First-principles data

Formula, Space group, Case, Theory, Remark, Bulk modulus [GPa]
HfSnO₄, Cmmm, -, MACE-MPA-0 (machine-learned potential), -, 187
PbMg, R-3m, -, PBE, -, 37
Cd₃SrO₄, Pm-3m, -, PET-OMat-S (machine-learned potential), -, 108
AgTa₂, I4/mcm, -, PET-OMat-S (machine-learned potential), -, 190
Ge4Te3Se, R3m, -, PET-OMat-S (machine-learned potential), -, 29
AlGa₂Sb₃, I-4m2, -, PBEsol, -, 52
Ti₅C₂N₃, R-3m, -, PET-MAD-S 1.6 (machine-learned potential), -, 259
Ba₂AlNbO₆ (barium aluminum niobate), Fm-3m, -, SevenNet-0 (machine-learned potential), -, 153
TaVSi₂, Pmm2, -, MACE-MPA-0 (machine-learned potential), doubtful: it relaxed to a cell whose proportions differ from the given one's by over 8%, 170
ZnCdS₂, P-4m2, using the CdZnSe₂ cell parameters, Stillinger-Weber (force field), -, 52
NiCu₂PtSi₄, Pm, -, PET-OMat-S (machine-learned potential), -, 133
CuCo₄, Cm, -, MEAM (force field), -, 194